Computed values

We ran HSE on Ca<sub>3</sub>MnN<sub>3</sub> [P6<sub>3</sub>/m, No. 176] and found that its theoretical bandgap is 1.33 eV.